Calculations on the manganese platinum nitride Mn7PtN2 (P4/mmm, no. 123) with DFT (r2SCAN) yield a bulk modulus of 128 GPa.
With DFT (r2SCAN), we obtain for Mg3In2Se6 (C2/m) a bulk modulus of 50 GPa.
Calculations on the bismuth tungsten oxide Bi17W3O34 (P1, no. 1) with r2SCAN+U+rVV10 yield a bulk modulus of 60 GPa.
With r2SCAN+rVV10, we obtain for the Mg-Pt-Ga compound MgPtGa4 (I4/mcm, no. 140) a bulk modulus of 88 GPa.
With r2SCAN+U, we obtain for the thulium chromium oxide TmCrO4 (I4_1/amd, no. 141) a bulk modulus of 151 GPa.
With r2SCAN+rVV10, we obtain for Ba4LaO5 (I4) a bulk modulus of 81 GPa.
Calculations on the cesium copper zirconium sulfide Cs2Cu2ZrS4 (C222, no. 21) with r2SCAN+rVV10 yield a bulk modulus of 36 GPa.
With DFT (r2SCAN), we obtain for Sr2CaSbO6 (P2_1/c, no. 14) a bulk modulus of 114 GPa.
Calculations on the actinium germanide AcGe2 (I4_1/amd, no. 141) with DFT (r2SCAN) yield a bulk modulus of 66 GPa.
With DFT (r2SCAN), we obtain for the yttrium gold sulfide YAuS2 (P6_3/mmc, no. 194) a bulk modulus of 61 GPa.
With DFT (r2SCAN), we obtain for the zirconium rhodium boride ZrRh3B (Pm-3m, no. 221) a bulk modulus of 236 GPa.
Calculations on the Hf-Ti-Al compound Hf3Ti2Al3 (P6_3/mcm, no. 193) with DFT (r2SCAN) yield a bulk modulus of 120 GPa.
With r2SCAN+U, we obtain for the zirconium vanadium oxide ZrVO4 (C2/m, no. 12) a bulk modulus of 144 GPa.
Calculations on Li2HgSnSe4 (I-42m) with r2SCAN+rVV10 yield a bulk modulus of 37 GPa.
With DFT (r2SCAN), we obtain for the Fe-Ni compound FeNi5 (Cmmm, no. 65) a bulk modulus of 213 GPa.
Calculations on Zr4CN (I4_1md, no. 109) with DFT (r2SCAN) yield a bulk modulus of 171 GPa.